Computed values

the lithium strontium copper arsenide LiSr2CuAs2 (Pmmn) was studied in r²SCAN+rVV10, where its m*_DOS,e equals 0.70 m0, its lightest principal electron mass equals 0.17 m0, its electron effective mass in the heaviest direction equals 1.945 m0, its energy separation to the next conduction band at the CBM equals 0.27 eV, its DOS effective mass m_d* for holes equals 0.359 m0 and its m_h* along the lightest direction equals 0.151 m0.